Computed values

* orthorhombic Sc₂Se₃(001) on a cubic BaS(100) substrate: r2SCAN+rVV10 ideal work of separation (W_sep) 0.593 J/m², d_min (film–substrate) 2.56 Å, interface dipole Δ 1.05 eV
* Fm-3m Au(100) on P-421m BaS3(100): r2SCAN+rVV10 (remark: this method failed a lab check: work of separation) ideal work of separation (W_sep) 0.954 J/m²
* Pm-3m Ca3BiN(100) on I4/mmm Sr4P2O(001): r2SCAN+rVV10 ideal work of separation (W_sep) 0.988 J/m², d_min (film–substrate) 2.36 Å, interface dipole Δ 0.213 eV
* Ia-3 Gd2O3(110) on P31c Si3N4(10-10): r2SCAN+rVV10 ideal work of separation (W_sep) 2.61 J/m², d_min (film–substrate) 1.61 Å, interface dipole Δ -2.59 eV
* hexagonal LaGa₂(0001) on an orthorhombic Al₂TiO₅(011) substrate: r2SCAN+rVV10 (remark: this method failed a lab check: work of separation) ideal work of separation (W_sep) 1.10 J/m²
* hexagonal Be(0001) on a cubic GaAs(111)A substrate, coincidence cell 3: r2SCAN+rVV10 (remark: this method failed a lab check: work of separation) ideal work of separation (W_sep) 1.29 J/m²
* cubic BaTe(100) on a cubic SrO(100) substrate: r2SCAN+rVV10 ideal work of separation (W_sep) 0.549 J/m², d_min (film–substrate) 2.74 Å, interface dipole Δ 1.46 eV
* cubic AcH₂(111) on an ε-GaSe(0001) substrate: r2SCAN+rVV10 (remark: this method failed a lab check: work of separation) ideal work of separation (W_sep) 0.632 J/m²